{"formula": "reaction Rh(C2H4)2(acac)* → Rh(CH3C(O)CHC(CH2)O)(C2H4)2* + H* on Rh(111) precovered with 5.1 C2H5 per nm²", "case": "1.57 nm² cell, acac: acetylacetonate", "xc": "RPBE//rev-vdW-DF2", "remark": "the barrier may be too high, as the path starts above the reactants' lowest state", "saddle-point energy with respect to the gaseous reactant [eV]": 2.84}
{"formula": "theta-Al2O3", "case": "Mg_Al–F_O pair, ground-state configuration in each charge state", "xc": "HSEsol", "remark": "not checked against measurements", "algebraically smallest eigenvalue of Pij, the elastic dipole tensor, in the 0 charge state (positive if the crystal expands) [eV]": 5.0, "median of the three elastic dipole tensor eigenvalues for the defect with charge 0 (positive when the crystal tends to expand) [eV]": 7.0, "largest eigenvalue of the defect force-dipole tensor at charge 0 (positive when the defect expands the lattice) [eV]": 9.2}
{"formula": "AlN in the flat-layer P6_3/mmc-type hexagonal structure (planarity imposed), with Zn on 16.7% and Zr on 16.7% of cation sites", "case": "film constrained in plane to the (0001) net of the wurtzite phase, equibiaxial strain -1%, alloy modeled by one Al32Zn8Zr8N48 SQS", "xc": "r2SCAN+rVV10", "effective number of nearest neighbors of Al": 3.3, "mean interatomic distance from Al to its bonded neighbors [Å]": 1.819, "effective number of nearest neighbors of Zn": 3.2, "mean interatomic distance from Zn to its bonded neighbors [Å]": 1.915, "effective number of nearest neighbors of Zr": 4.0, "mean interatomic distance from Zr to its bonded neighbors [Å]": 2.028}
{"formula": "silyl-transfer reaction ReCl5 + SiH2Cl2 → Re(SiHCl2)Cl4 + HCl in the gas phase", "xc": "ωB97X-D3(BJ)", "remark": "an atom bridges the metal and another atom in the product", "d(Re–Si) of the new bond in the first product [Å]": 2.42, "Mayer bond index for the Re-Si bond formed in the first product": 0.88, "Hirshfeld stockholder charge on the first product's rhenium atom [e]": 0.31}
{"formula": "(0001) face of beta-Si3N4 bearing 6.0 OH and 6.0 NH species per square nanometre", "case": "N atom (in C16H40N4Ta, which has no bond to the surface; bonded to H, 2 C and Ta; donating an H bond to O) of reacted Ta(NtBu)(NEt2)3 (turned into C16H40N4Ta (with H from the slab, with no bond to the surface)), adsorption density 0.67 nm⁻²", "xc": "HSE06 ΔSCF on r2SCAN+rVV10 geometries", "remark": "its lab check passed, but had no case like this; the surface is metastable, as it has a lower form; other products may be lower", "N 1s binding energy (referenced to the vacuum level of the adsorbate-free surface, calibrated to one measured line) [eV]": 405.39, "N 1s binding energy shift relative to the substrate peak [eV]": 2.49}
{"formula": "In-Ga-O in the amorphous phase (In:Ga at. ratio 1:2)", "case": "In atom (bonded to 6 O; 2.46 Å from the defect) (the higher in coupling of 2 such) at interstitial H (charge +1; as a hydroxyl; nearest metals In at 2.5 Å, In at 2.5 Å, In at 2.7 Å, Ga at 2.7 Å and Ga at 2.7 Å)", "xc": "LAK on r2SCAN geometries", "remark": "such values missed their lab check, which had only other elements; a learned potential made the glass", "C_Q(¹¹⁵In) [MHz]": -89}
{"formula": "GaP", "case": "V_Ga–S_P pair, charge 0, spin 1, about C3v symmetry, nucleus: Ga with 4 P at 2.36 Å, 4.59 Å from the atom with the most spin, mean of 6 alike", "xc": "HSE06", "remark": "the isotropic part lacks core polarization", "principal value of A(⁶⁹Ga) closest to zero [MHz]": -4.21, "intermediate-magnitude principal value of the ⁶⁹Ga hyperfine tensor [MHz]": -4.38, "gallium-69 hyperfine parameter along the principal axis of strongest coupling [MHz]": -4.66}
{"formula": "Br-Si(100)(2×1) with one Si-Br bond on each dimer atom", "case": "one impact of a neutral 50 eV Ar atom, normal incidence, b(Br) = 0.93 Å and b(Si) = 0.70 Å, with Br 2.1 Å above the top and Si at it, Ts = 0 K, depth counted from the highest atom of the host, positive below", "xc": "r2SCAN molecular dynamics", "remark": "one trajectory, not a mean", "rise in potential energy 0.8 fs into the simulation [eV]": -0.01, "rise in potential energy 5 fs into the simulation [eV]": 0.04, "rise in potential energy 9.2 fs into the simulation [eV]": 0.73, "rise in potential energy 13.5 fs into the simulation [eV]": 5.00, "rise in potential energy 18.2 fs into the simulation [eV]": 18.74, "rise in potential energy 20.4 fs into the simulation [eV]": 22.55}